Simulation summary

amorphous In-Zn oxide (In:Zn = 5:1), O atom (of a hydroxyl; neighbours In at 2.26 Å (which has 6 O), In at 2.32 Å (5 O), In at 2.41 Å (6 O); H at 0.990 Å; 0.99 Å from the defect) at interstitial H (charge +1; as a hydroxyl; nearest metals In at 2.6 Å, In at 2.7 Å, In at 2.9 Å, In at 3.0 Å and In at 3.2 Å)
functional: HSE06 ΔSCF on r²SCAN geometries
remark: a learned potential made the glass; without the cell's charged background, about 0.2 eV higher per unit of positive charge
O 1s core-level shift (CLS) from the mean O binding energy in the pristine film: 1.58 eV

OH-terminated α-cristobalite SiO2(101) bearing 4.9 single Si–OH groups per square nanometer, O atom (in C3H10NOSi; bonded to H and Si; accepting an H bond from O, donating an H bond to O) of the adsorbed product of the step O-SiMe2(NMe2)* + H2O → O-SiMe(NMe2)(OH)* + CH4 (earlier: SiMe2(NMe2)2 binds at O-H and loses NMe2 as HNMe2), coverage 0.61 per nm²
functional: PBEsol ΔSCF on r²SCAN+rVV10 geometries
remark: not checked against measurements; the product may have lower forms
XPS chemical shift of O 1s vs. O bonded to 2 H in H2O(g): -1.74 eV

amorphous In-Ga-Zn oxide (In:Ga:Zn = 3:1:2), O atom (of a hydroxyl; neighbours Ga at 1.84 Å (which has 4 O), In at 2.21 Å (6 O); H at 0.966 Å; 0.97 Å from the defect) at interstitial H (charge -1; as a hydroxyl; nearest metals Ga at 2.3 Å, In at 2.7 Å, In at 2.7 Å, Zn at 3.1 Å and In at 3.2 Å)
functional: HSE06 ΔSCF on r²SCAN geometries
remark: a learned potential made the glass; metals trap two of the electrons, and in HSE06 such forms are almost never as stable as charge +1; includes a lasting rearrangement of the glass; without the cell's charged background, about 0.2 eV higher per unit of positive charge
O 1s core-level shift (CLS) from the mean O binding energy in the pristine film: 1.28 eV

zincite (ZnO), substitutional gold on the zinc site (AuZn), charge -1, atom: O with 3 Zn at 1.92 to 2.00 Å and 1 Au at 2.06 Å, 2.1 Å from the defect
functional: HSE06 ΔSCF on r²SCAN geometries
remark: such values missed their lab check
O 1s core-level shift relative to the perfect crystal: -0.47 eV

monoclinic ZrO2 in P21/c, substitutional platinum on the zirconium site (PtZr), charge 0, atom: O with 3 Zr at 2.07 to 2.13 Å, 2.9 Å from the defect
functional: HSE06 ΔSCF on r²SCAN geometries
remark: such values missed their lab check
ΔE_B(O 1s) relative to the same site in the perfect lattice: -0.71 eV
O 1s core-level shift with respect to the site-averaged pristine bulk value: -0.46 eV

amorphous InGaZnO4 with a low mass density of 4.75 g cm⁻³, O atom (neighbours Ga at 1.86 Å (which has 4 O), Ga at 1.92 Å (4 O), In at 2.10 Å (5 O); 2.63 Å from the defect) at an O vacancy holding one H (charge +1; as H on metal; the missing O was bonded to 1 In, 2 Ga and 1 Zn; nearest metals Ga at 1.9 Å, Ga at 2.2 Å, In at 2.3 Å, Zn at 2.5 Å and Ga at 3.0 Å)
functional: LAK ΔSCF on r²SCAN geometries
remark: not checked against measurements; a learned potential made the glass; without the cell's charged background, about 0.2 eV higher per unit of positive charge
O 1s core-level shift (CLS) from the mean O binding energy in the pristine film: 0.55 eV

amorphous In-Ga-Zn-O (In:Ga:Zn = 5:1:3), O atom (neighbours Zn at 1.96 Å (which has 4 O), Zn at 2.09 Å (5 O), In at 2.16 Å (6 O), In at 2.18 Å (6 O)), defect-free, quenched sample 1
functional: r²SCAN ΔSCF
remark: not checked against measurements; a learned potential made the glass
O 1s core-level shift (CLS) from the mean O binding energy in the pristine film: 0.14 eV

m-phase HfO2(001) contacted on both sides by Ti3AlC(001), O atom (bonded to 3 Hf at 1.99 to 2.12 Å; 3.0 Å from the defect's centre; 4.3 Å into the monoclinic HfO2(001) from the electrode's outer plane) at Al on Hf's site (2.8 Å into the monoclinic HfO2(001) from the electrode's outer plane) in a stack
functional: LAK ΔSCF on r²SCAN geometries
remark: atoms' shifts narrowly missed their lab check; one small model of the interface; the stack's own moments are left out
O 1s chemical shift relative to the same atom in the absence of the defect: -0.65 eV

0.25 ML O(hcp)/Ru(0001)-(2×2), O atom (in O2; bonded to O, and to 2 Ru of the surface) of reacted O3 (split into O (on Ru) and O2 (on Ru)), coverage 0.99 per nm²
functional: RPBE ΔSCF on r²SCAN+rVV10 geometries
remark: not checked against measurements; other products may be lower
core-level O 1s binding-energy shift (relative to O bonded to 2 O in gaseous O3, after adding the adsorbate-free surface's work function): -10.72 eV

bare NiAl(110), O atom (bonded to C and Ti, and to Al of the surface; one of 3 alike) of intact adsorbed Ti(OMe)4, coverage 1.08 per nm²
functional: r²SCAN ΔSCF on r²SCAN+rVV10 geometries
remark: not checked against measurements
core-level O 1s binding-energy shift (relative to O bonded to C and Ti in gaseous Ti(OMe)4, after adding the adsorbate-free surface's work function): -0.25 eV
initial-state part of the O 1s shift (relative to O bonded to C and Ti in gaseous Ti(OMe)4, after adding the adsorbate-free surface's work function): 1.81 eV
final-state (screening) part of the O 1s shift (relative to O bonded to C and Ti in gaseous Ti(OMe)4, after adding the adsorbate-free surface's work function): -2.06 eV

(001)Si/HfSiO4 structure, O atom (bonded to 1 Si at 1.61 Å and 1 Hf at 1.93 Å with an angle of 169°; 0.7 Å into the amorphous HfSiO4 from the interface) in a stack
functional: r²SCAN ΔSCF on HSE06 geometries
remark: atoms' shifts narrowly missed their lab check; one small model of the interface
core-level shift (CLS) of O 1s from its mean binding energy at interior sites of the amorphous HfSiO4: -0.79 eV

amorphous Al2O3 between TaN(001) electrodes with 4.8 more O per nm², O atom (bonded to 3 Al at 1.76 to 1.80 Å; bonded to the added Al; 2.0 Å into the amorphous Al2O3 from the electrode's outer plane) at Al on Ta's site (0.3 Å outside the electrode's outer plane) in a stack
functional: r²SCAN ΔSCF
remark: atoms' shifts narrowly missed their lab check; one small model of the interface; the stack has a lower, rebuilt form
O 1s chemical shift relative to the same atom in the absence of the defect: 0.71 eV

non-crystalline HfO2 layer over a non-crystalline InGaZn4O7 underlayer, mean line of the regular O atoms inside the amorphous HfO2 in a stack
functional: PBEsol ΔSCF on HSE06 geometries
remark: one small model of the interface; includes this model's interface dipole
core-level shift (CLS) of O 1s from its mean binding energy at interior sites of the amorphous InGaZn4O7: -0.49 eV

amorphous In-Ga-Zn-O (In:Ga:Zn = 2:1:1), O atom (neighbours Ga at 1.80 Å (which has 4 O), Zn at 1.91 Å (4 O), In at 2.19 Å (5 O); 2.47 Å from the defect) at interstitial H (charge -1; as H on metal; nearest metals In at 1.8 Å, Zn at 2.0 Å, In at 2.8 Å, In at 2.9 Å and Ga at 2.9 Å)
functional: HSE06 ΔSCF on r²SCAN geometries
remark: not checked against measurements; a learned potential made the glass; usually not the lowest form at this charge; without the cell's charged background, about 0.2 eV higher per unit of positive charge
O 1s core-level shift (CLS) from the mean O binding energy in the pristine film: -0.43 eV

non-crystalline Al2O3 on the (-201) plane of beta-phase Ga2O3, O atom (bonded to 3 Al at 1.77 to 1.93 Å; 3.1 Å from the defect's centre; 3.2 Å into the amorphous Al2O3 from the interface) at an O vacancy with added F (charge +1; 0.9 Å into the amorphous Al2O3 from the interface) in a stack
functional: r²SCAN ΔSCF on HSE06 geometries
remark: atoms' shifts narrowly missed their lab check; one small model of the interface; the glass has partly ordered
O 1s chemical shift relative to the same atom in the absence of the defect: 0.66 eV

amorphous ZrO2 layer between (001)-oriented TiN electrodes with an additional 5.2 oxygen atoms per square nanometre, O atom (bonded to 2 Ti at 1.90 to 2.03 Å and 1 Zr at 2.11 Å; 1.8 Å into the amorphous ZrO2 from the electrode's outer plane) in a stack
functional: LAK ΔSCF on r²SCAN geometries
remark: atoms' shifts narrowly missed their lab check; one small model of the interface; the shift's zero is unsure by a few tenths of an eV
E_B − ⟨E_B⟩ for O 1s (average taken in amorphous ZrO2, 3–5.5 Å from the metal): -0.47 eV